Simulation summary

crystal & space group & case & theory & remark & result & lab value \\
\hline
tetragonal PbTiO3 & P4mm & +3% biaxial strain in the (001) plane & r2SCANh & - & calculated lowest direct bandgap 2.820 eV & - \\
alpha-silicon nitride & - & +1% biaxial strain in the (11-20) plane, other dimensions held & r2SCAN meta-GGA & doubtful: the result may have an error that comes from the set-up or the analysis & m$_{e}$* 0.56 mₑ & Si3N4 (amorphous): electron mass 0.5 m_e (film, approximate value) \\
Fe5CoPtNi & P4/mmm & - & MACE-MPA-0 (machine-learned potential) & without LO-TO splitting & maximum zone-center phonon frequency (no LO-TO splitting) 231 cm-1 & - \\
CdZnCl$_{2}$Br$_{2}$ & Cm & - & PBE+D3(BJ) & - & direction-averaged hole mass m$_{h}$ (harmonic mean) 1.129 mₑ & - \\
ScAlNb$_{2}$O$_{8}$ & Cm & - & HSE06 hybrid DFT & - & calculated lowest direct bandgap 5.263 eV & - \\
Rb$_{2}$PtC$_{2}$ & P$\bar{3}$m1 & on the lattice of K2PtC2 & DFT (PBEsol) & doubtful & static ε$_{r}$ 11.9 & - \\
Sc3Al2N5 & I4/mmm & - & HSE06+D3(BJ)-ATM & - & calculated lowest direct bandgap 1.156 eV & - \\
Be$_{3}$Al & P$\bar{6}$m2 & - & PET-OMAD-S (machine-learned potential) & doubtful: it relaxed to a cell whose proportions differ from the given one's by over 8% & ΔH$_{f}$ 0.31 eV per atom & - \\
BaFe$_{2}$ZrO$_{6}$ & P4/mmm & - & BLYP & - & calculated band gap 0.00 eV & - \\
In$_{2}$AlPAs$_{2}$ & Imm2 & - & TASK & - & direction-averaged hole mass m$_{h}$ (harmonic mean) 0.235 mₑ & - \\
CdInScO$_{4}$ & R3m & - & DFT (PBEsol) & - & m$_{e}$* 0.24 mₑ & - \\
MoSeTe & P$\bar{6}$m2 & - & rev-vdW-DF2 & - & volumetric mass density 7.346 g/cm^3; average nearest-neighbour interatomic distance 2.639 Å; a 3.416 Å; cell length c 13.54 Å; ⟨d⟩ from the Mo site to its 6 NNs 2.639 Å & - \\
GaInO$_{3}$ & R$\bar{3}$ & - & HSE06@PBE & - & calculated lowest direct bandgap 3.535 eV & GaInO3 (β-Ga2O3 type, C2/m): band gap 3.3 eV (approximate) \\
LiAuTa2O6 & R3 & on the lattice of LiAgTa2O6 & WC & - & calculated lowest direct bandgap 1.734 eV & - \\
Sb$_{3}$As & R$\bar{3}$m & - & DFT (PBE) & - & a 8.512 Å; cell length c 11.39 Å; volumetric mass density 6.139 g/cm^3; average nearest-neighbour interatomic distance 2.765 Å; shortest bond length from As to its first coordination sphere 2.765 Å; maximum first-shell As–neighbour separation r$_{max}$ 2.765 Å & - \\
Zr$_{4}$Al$_{2}$CN & P$\bar{3}$m1 & -3% uniaxial strain along [11-20] & DFT (PBEsol) & - & a 3.249 Å; cell length c 14.50 Å; volumetric mass density 5.673 g/cm^3; average nearest-neighbour interatomic distance 2.425 Å; shortest bond length from Al to its first coordination sphere 2.979 Å; maximum first-shell Al–neighbour separation r$_{max}$ 3.249 Å & - \\
Hf$_{2}$ZrWSi$_{4}$ & Pmm2 & - & DFT (PBEsol) & - & volumetric mass density 9.264 g/cm^3; average nearest-neighbour interatomic distance 2.621 Å; a 3.674 Å; lattice parameter b 7.478 Å; cell length c 4.856 Å; ⟨d⟩ from the W site to its 12 NNs 2.903 Å & - \\
sulphur & Pm$\bar{3}$m & - & CHGNet 0.3.0 (machine-learned potential) & - & elastic modulus C$_{11}$ 88.58 GPa; elastic modulus C$_{12}$ 98.02 GPa; elastic modulus C$_{44}$ 12.41 GPa & - \\
La$_{2}$GeSiO$_{7}$ & Cm & - & DFT (PBE) & - & calculated lowest direct bandgap 4.290 eV & - \\
Pt2Cu3 & R-3m & - & optB88-vdW & - & density of states within about 0.2 eV of the Fermi energy 0.475 states/eV per atom & - \\
ordered MgS$_{0.5}$Te$_{0.5}$ & P3m1 & +1.2% biaxial strain in the (11-20) plane & PET-OMAD-S (machine-learned potential) & - & strain energy E$_{s}$ 1.445 meV/atom; direction-averaged in-plane stress σ$_{ip}$ (positive for tension) 0.726 GPa & - \\
BaZn$_{2}$CTe & P3m1 & - & PET-MAD-S 1.6 (machine-learned potential) & - & lowest optical phonon frequency at Γ (imaginary shown as negative) 65.98 cm-1 & - \\
Cr$_{2}$AlO$_{4}$ & I4$_{1}$/amd & - & HSEsol & - & maximum spin magnetic moment on a single atom 2.834 μB & - \\
lithium tungsten oxide & Fd$\bar{3}$m & - & r2SCAN meta-GGA & doubtful: it includes the strain energy of another functional's geometry & ΔH$_{f}$ -2.40 eV per atom & Li2WO4 (trigonal, R-3): formation enthalpy -1604 kJ/mol \\